First-principles data

Within transition-state theory on rev-vdW-DF2//r2SCAN+rVV10, the reaction [C6H17N2Si]* + Hf(NEtMe)4 → NEtMe* + [C6H17N2Si]Hf(NEtMe)3* (Hf(NEtMe)4 = tetrakis(ethylmethylamido)hafnium) at a full inhibitor layer of bis(dimethylamino)dimethylsilane (bound by SiMe2(NMe2)2 → SiC6H17N2* + ½ H2; 1.9 per nm²) on bare Ru(0001) (1.57 nm² cell, gas at 10 Pa) (remark: not checked against measurements; from a constrained structure, not a true saddle; the final products' energy is unknown; with estimated vibrations) is found to have a log10 of the net rate per site in s⁻¹, ignoring competing reactions (150 °C) of -38.1, a log10 of the net rate per site in s⁻¹, ignoring competing reactions (250 °C) of -32.2 and a log10 of the net rate per site in s⁻¹, ignoring competing reactions (350 °C) of -28.1.
Within transition-state theory on rev-vdW-DF2//r2SCAN+rVV10, the reaction Ru(tmm)(CO)3 → Ru(tmm)(CO)2* + CO (Ru(tmm)(CO)3 = tricarbonyl(trimethylenemethane)ruthenium) at a full inhibitor layer of (dimethylamino)dimethyl(octyl)silane (bound by SiMe2(nOct)(NMe2) + H* → SiC10H23* + C2H7N; 0.7 per nm²) on methylated amorphous SiO2 with 2.8 Si-CH3/nm² and 1.4 OH/nm² (model of SiOCH) (1.45 nm² periodic slab, gas held at 10 Pa) (remark: not checked against measurements; one patch of a glass that a learned potential made; the slab may have a lower form; with estimated vibrations) is found to have a log10 of the net rate per site in s⁻¹, ignoring competing reactions (150 °C) of -19.7, a log10 of the net rate per site in s⁻¹, ignoring competing reactions (250 °C) of -16.0 and a log10 of the net rate per site in s⁻¹, ignoring competing reactions (350 °C) of -13.5.
Within transition-state theory on HSE06-D3(BJ)//r2SCAN+rVV10, the reaction Mo(CO)6 → Mo(CO)5* + CO at a full inhibitor layer of 2,2,6,6-tetramethyl-3,5-heptanedione (enol) (bound by Hthd + NH2* → C11H19O2* + NH3; 1.7 per nm²) on amorphous Si3N4 with 4.3 NH2 and 4.3 NH per 100 Å² of surface (1.16 nm² periodic slab, gas held at 10 Pa) (remark: not checked against measurements; from a constrained structure, not a true saddle; its edge-sharing tetrahedra may be unusually reactive; one patch of a glass that a learned potential made; the final products' energy is unknown; the slab has a lower form; with estimated vibrations) is found to have a log10 of the net rate per site in s⁻¹, ignoring competing reactions (150 °C) of -65.2, a log10 of the net rate per site in s⁻¹, ignoring competing reactions (250 °C) of -52.8 and a log10 of the net rate per site in s⁻¹, ignoring competing reactions (350 °C) of -44.3.
The reaction [C4H9O3P]H* + MoO2Cl2 → [C4H9O3P]MoOCl2(OH)* at a full inhibitor layer of butylphosphonic acid (bound by BuPO3H2 + OH* → PC4H10O3* + H2O; 5.4 per nm²) on amorphous Al2O3 with 7.2 OH/nm² (1.11 nm² periodic slab, gas held at 10 Pa) was studied in transition-state theory on r2SCAN+rVV10 (remark: not checked against measurements; an unconfirmed saddle; one patch of a glass that a learned potential made; the product can fall back, so it assumes a further step that takes 1 s; the reference layer relaxed to a lower form; the slab has a lower form; with estimated vibrations), where its log10 of the net rate per site in s⁻¹, ignoring competing reactions (250 °C) equals -13.4, its log10 of the net rate per site in s⁻¹, ignoring competing reactions (400 °C) equals -13.4 and its log10 of the net rate per site in s⁻¹, ignoring competing reactions (550 °C) equals -13.4.
Within transition-state theory on r2SCAN+rVV10, the reaction [C5H13O2Si]* + HfCp(NMe2)3 → NMe2* + [C5H13O2Si]Hf(C5H5)(NMe2)2* (HfCp(NMe2)3 = (cyclopentadienyl)tris(dimethylamido)hafnium) at a full inhibitor layer of trimethoxy(propyl)silane (bound by Si(nPr)(OMe)3 + H* → SiC5H13O2* + CH4O; 2.5 per nm²) on amorphous HfO2 with 6.7 OH/nm² (1.19 nm² periodic slab, gas held at 10 Pa) (remark: not checked against measurements; from a constrained structure, not a true saddle; one patch of a glass that a learned potential made; the final products' energy is unknown; with estimated vibrations) is found to have a log10 of the net rate per site in s⁻¹, ignoring competing reactions (150 °C) of -34.6, a log10 of the net rate per site in s⁻¹, ignoring competing reactions (250 °C) of -29.3 and a log10 of the net rate per site in s⁻¹, ignoring competing reactions (350 °C) of -25.8.